- PbAlAsSe in P4/mmm, same cell size and shape as SnAlAsSe: PBE average nearest-neighbour interatomic distance 2.831 angstrom, mean bond length between the Pb site and its 6 nearest neighbours 2.845 angstrom